## CoZnTe2 (Pmmm)
DFT (PBE) results
remark: doubtful
DOS near EF (about ±0.4 eV): 0.942 states/eV per atom

## GaZn2Li2Sb (Pm), (001) in-plane biaxial strain of -3.6%
DFT (PBE) results
DOS near EF (about ±0.4 eV): 0.159 states/eV per atom
E_strain: 20.50 meV atom⁻¹
average in-plane stress (σxx + σyy)/2 (tensile > 0): -5.252 GPa

## Pd3Pt4CoSi8 (Pm)
DFT (r2SCAN) results
DOS near EF (about ±0.4 eV): 0.241 states/eV per atom

## Ti3TaSe8 (P-3m1), (0001) in-plane biaxial strain of +2.4%
DFT (PBE) results
DOS near EF (about ±0.4 eV): 0.389 states/eV per atom

## PbGe5C2 (P3m1)
revPBE results
DOS near EF (about ±0.4 eV): 0.185 states/eV per atom

## Co2FeMoP2 (P-62m), uniaxial [0001] strain of +1%
DFT (PBE) results
DOS near EF (about ±0.4 eV): 0.751 states/eV per atom
spin polarization around the Fermi energy: -18.76 %
maximum local spin moment: 1.825 Bohr magnetons
E_strain: 0.988 meV atom⁻¹
applied uniaxial stress (σ > 0 for tension): 2.600 GPa

## PbCdS2 (P4/mmm)
DFT (PBE) results
DOS near EF (about ±0.4 eV): 0.299 states/eV per atom

## AgC12 (P6/mmm)
vdW-DF-cx results
remark: doubtful: it relaxed to a cell whose proportions differ from the given one's by over 8%
DOS near EF (about ±0.4 eV): 0.130 states/eV per atom